DFT results

Formula; System; Functional; Remark; Al 2p3/2 binding energy shift relative to the substrate peak [eV]
bare α-Al₂O₃ (0001) substrate; "Al atom (in CH3Al; bonded to C, and to 3 O of the surface) of reacted AlHMe2 (split into CH3Al (on O), H (on Al) and CH3 (on Al)), adsorbate coverage of 0.73 per nm²"; HSE06 ΔSCF on r²SCAN+rVV10 geometries; "its lab check passed, but had no case like this; other products may be lower"; 0.24